the reaction Si2H6* → 2 SiH3* on Ni/Si-terminated NiSi(111) precovered with 1.9 (EtCp) per nm², 1.54 nm² cell / rev-vdW-DF2 (remark: this method missed its lab check on clean surfaces' barriers; the barrier may be far too high, as the top wasn't joined to the reactant; no saddle, as the path falls straight to the products) / energy of the proposed path's top above the adsorbed reactant: 0.45 eV / energy of the proposed path's top above the separately adsorbed products: 1.83 eV
H2* → 2 H* on ethylbenzene-precovered Ru(10-15) (2.4 PhEt nm⁻²), 1.69 nm² cell, PhEt: ethylbenzene / optB88-vdW//rev-vdW-DF2 (remark: the same calculation in rev-vdW-DF2 missed its lab check on clean surfaces' barriers; an adsorbed state may be short-lived; it may split as it lands; getting through the layer probably has a higher barrier; no saddle, as the path falls straight to the products) / energy of the proposed path's top above the adsorbed reactant: 0.19 eV
the reaction N2O* → N2* + O* on Rh(111) precovered with 3.0 CH2CHCH2 per nm², 1.01 nm² cell / RPBE//rev-vdW-DF2 (remark: no saddle was found on the path; the reactant is unbound in this method, so this means little; the top lies below the separated reactants or products) / energy of the proposed path's top above the adsorbed reactant: -0.04 eV
step RuF5* → RuF4* + F* on Si-precovered CsCl-type RuSi(110) (Ru/Si termination, 14.4 Si nm⁻²), cell cross-section 0.97 nm^2 / RPBE//rev-vdW-DF2 (remark: an adsorbed state may be short-lived; it may split as it lands; no saddle was found on the path; further bonds break past the saddle) / energy of the proposed path's top above the adsorbed reactant: 0.00 eV